DFT results

At the ωB97X-D3(BJ) level, the gas-phase formation of Al(CH3)2I and SiH2ClI from Al(CH3)2Cl and SiH2I2 via ligand exchange shows a Al-I distance (new bond in the first product) of 2.47 Å, a Al-I Mayer bond order (new bond in the first product) of 1.13, a Hirshfeld charge on the Al in the first product of 0.53 e, a Si-Cl distance (new bond in the second product) of 2.04 Å, a Si-Cl Mayer bond order (new bond in the second product) of 1.18 and a Hirshfeld charge on the Si in the second product of 0.30 e.